V_Mg in tetragonal Sr2MgWO6 (under the most favorable growth conditions for the defect) was studied in r²SCAN with HSE06 band edges (remark: further charges may be stable), where its defect formation energy at mid-gap equals 1.74 eV.